Simulation summary

At the r2SCAN meta-GGA level, Gd<sub>2</sub>MoO<sub>5</sub> (Cm) (remark: the magnetic order is undecided) shows a magnetic moment per atom of 0.0 μB/atom.
At the r2SCAN meta-GGA level, ZnTa2N4 (Fd-3m) shows a magnetic moment per atom of 0.0 μB/atom.
According to r2SCAN meta-GGA, Sc4AsTe3 (Cmmm) has a magnetic moment per atom of 0.0 μB/atom.
According to r2SCAN meta-GGA, Ta<sub>2</sub>RhZn (P4/nmm) has a magnetic moment per atom of 0.0 μB/atom.
According to r²SCAN+rVV10, Ga<sub>2</sub>Sn<sub>2</sub>O<sub>3</sub> (P2<sub>1</sub>/m) has a magnetic moment per atom of 0.0 μB/atom.
At the r²SCAN+U level, Au₂RuMoO₆ (P2₁/m, no. 11) shows a magnetic moment per atom of 0.0 μB/atom.
At the r²SCAN+rVV10 level, ZrSnSiO<sub>6</sub> (P-31c) shows a magnetic moment per atom of 0.0 μB/atom.
According to r²SCAN+rVV10, Y4Zr4O5N4I6 (P-4m2) has a magnetic moment per atom of 0.0 μB/atom.
At the r²SCAN+rVV10 level, LuBiSnO<sub>6</sub> (P2/c) shows a magnetic moment per atom of 0.0 μB/atom.
According to r2SCAN meta-GGA, Zn<sub>2</sub>MoO<sub>5</sub> (Ama2) has a magnetic moment per atom of 0.0 μB/atom.
According to r2SCAN meta-GGA, Ti3VN4 (R-3m) has a magnetic moment per atom of 0.0 μB/atom.
At the r²SCAN+U level, Cr<sub>2</sub>GeO<sub>5</sub> (P4<sub>1</sub>) shows a magnetic moment per atom of 0.0 μB/atom.